DFT results

AgBi3O6 (P2/m, monoclinic) by DFT-LDA (remark: doubtful) => hole effective mass (harmonic mean over directions) 2.378 mₑ
Zn4SSeTe2 (R3m, rhombohedral) by AM05 => hole effective mass (harmonic mean over directions) 0.213 mₑ
RbLaSTe (R3m) by r2SCAN meta-GGA => hole effective mass (harmonic mean over directions) 0.667 mₑ
CsOsF6 (R-3m) by HISS (remark: doubtful) => hole effective mass (harmonic mean over directions) 8.376 mₑ
Sr2HfSe4 (Pbam, orthorhombic) by GGA-PBEsol => hole effective mass (harmonic mean over directions) 0.422 mₑ, Voigt–Reuss–Hill shear modulus 25.65 GPa, VRH Young's modulus 65.29 GPa, Poisson's ratio (Voigt–Reuss–Hill average) 0.273, isotropic aggregate VP 3.755 km/s
Rb4SSe (R-3m) by HLE17 (remark: doubtful) => hole effective mass (harmonic mean over directions) 4.202 mₑ
In2TeSSe (Cc) by r2SCAN meta-GGA => hole effective mass (harmonic mean over directions) 0.538 mₑ
Li2ThGeSe4 (P2/m, monoclinic) by r²SCAN+SOC => hole effective mass (harmonic mean over directions) 0.341 mₑ
Mg3HgS4 (Cmmm) by DFT-LDA (remark: doubtful: the gap is so narrow that the bands may be inverted) => hole effective mass (harmonic mean over directions) 0.465 mₑ
LiHfPtAl (F-43m) by r²SCAN+rVV10 => hole effective mass (harmonic mean over directions) 0.697 mₑ
K2SeO3 (P-3m1, trigonal) by DFT-LDA => hole effective mass (harmonic mean over directions) 3.468 mₑ
MgCd2ZnTe4 (Pmm2, orthorhombic) by HSE12 => hole effective mass (harmonic mean over directions) 0.287 mₑ, Voigt–Reuss–Hill shear modulus 16.50 GPa, VRH Young's modulus 43.72 GPa, Poisson's ratio (Voigt–Reuss–Hill average) 0.325, isotropic aggregate VP 3.509 km/s, transverse sound velocity vt of the polycrystalline aggregate 1.786 km/s